| Formula | System | Method | Remark | E$_{TS}$ − E(separated reactants) [eV] | ΔE‡ (from the adsorbed state) [eV] |
|---|---|---|---|---|---|
| a-SiO$_{2}$ with an OH site density of 4.1 sites/nm² | reaction O-[C4H12NSi]* + CoCp2 → O-Co(C5H5)* + [C4H12NSi]C5H5 (CoCp2 = bis(cyclopentadienyl)cobalt) at a full inhibitor layer of bis(dimethylamino)dimethylsilane (bound by SiMe2(NMe2)2 + H* → SiC4H12N* + C2H7N; 2.1 per nm²), 1.45 nm² cell | HSE06-D3(BJ)//r2SCAN+rVV10 | not checked against measurements; from a constrained structure, not a true saddle; its electronic state is in doubt; one patch of a glass that a learned potential made; the slab has a lower form | 3.26 | 4.02 |